Simulation summary

| Compound | Symmetry | System | Method | Result |
|---|---|---|---|---|
| trigonal Cr2ZrO8 | P-3m1, trigonal | hole carriers | r2SCAN+SOC | Seebeck coefficient α for a doping density of 1e+18/cm³ at 600 K 848 μV/K; Seebeck coefficient α for a doping density of 1e+19/cm³ at 600 K 649 μV/K; Seebeck coefficient α for a doping density of 1e+20/cm³ at 600 K 451 μV/K; Seebeck coefficient α for a doping density of 1e+21/cm³ at 600 K 254 μV/K |
| monoclinic AgInGa4Te8 | C2, monoclinic | 300 K | r2SCAN+rVV10 | median phonon mean free path for heat conduction 88 nm; κ-weighted median phonon speed 1.6 km s⁻¹; median lifetime of the phonons responsible for heat conduction 44 ps |
| trigonal PbAlIO6 | P312, trigonal | 600 K | r2SCAN | lattice thermal conductivity along the a axis 3.3 W/m-K; lattice contribution to the b-axis thermal conductivity 3.3 W/m-K; κph ∥ c 1.6 W/m-K |
| triclinic AuTiF6 | P-1, triclinic | - | r2SCAN+U+rVV10 | phonon cutoff frequency 748 cm⁻¹; highest LO phonon frequency at Γ 748 cm⁻¹; average phonon wavenumber 274 cm⁻¹; θD (from mean phonon frequency) 525 K; widest phononic band gap 0 cm⁻¹; zero-point energy 50.9 meV per atom |